Simulation summary

Within DFT-PBEsol, polar orthorhombic (Pca21) HfO2 with In on 12.5% of the cation sites and Nb on 12.5% of the cation sites (zero stress, single Hf24In4Nb4O64 SQS, single domain, axis 1 ∥ long axis, axis 3 ∥ P (fluorite reference)) (remark: not checked against measurements) is found to have an elastic constant C44 of 84 GPa, an elastic constant C55 of 79 GPa and an elastic constant C66 of 118 GPa.
HfO2:(Y,F) in the polar Pca2₁ phase, 12.5% cation-site Y and 6.25% anion-site F (zero stress, single Hf28Y4O60F4 SQS, single domain, axis 1 ∥ long axis, axis 3 ∥ P (fluorite reference)) was studied in DFT (LDA) (remark: not checked against measurements), where its elastic constant C44 equals 87 GPa, its elastic constant C55 equals 92 GPa and its elastic constant C66 equals 126 GPa.
Within r2SCAN+rVV10, samarium-doped HfO2 in the polar Pca2_1 phase, Sm on 12.5% of cation sites with compensating V_O on 3.12% of O sites (zero stress, single Hf28Sm4O62 SQS, single domain, axis 1 ∥ long axis, axis 3 ∥ P (fluorite reference)) (remark: not checked against measurements) is found to have an elastic constant C44 of 80 GPa, an elastic constant C55 of 58 GPa and an elastic constant C66 of 104 GPa.
Within DFT-HSE06, Pca21-phase Hf0.5Zr0.5O2 doped with 3.12% Al and 3.12% Sc (cation-site basis) and containing 1.56% compensating O vacancies (O-site basis) (zero stress, single Hf15Zr15AlScO63 SQS, single domain, axis 1 ∥ long axis, axis 3 ∥ P (fluorite reference)) (remark: not checked against measurements) is found to have an elastic constant C44 of 85 GPa, an elastic constant C55 of 68 GPa and an elastic constant C66 of 112 GPa.